Computed values

crystal, system, theory, nitrogen–oxygen distance for the bond that the reaction cleaves [Å], N-O MBO (bond broken on reaction), Cu–O separation for the bond created by the reaction [Å], Mayer bond order of the Cu–O bond formed in the reaction
the reactant complex of the gas-phase oxygen transfer CuI + N2O → CuOI + N2, singlet, ωB97X-D3(BJ), 1.17, 1.89, 4.19, 0.00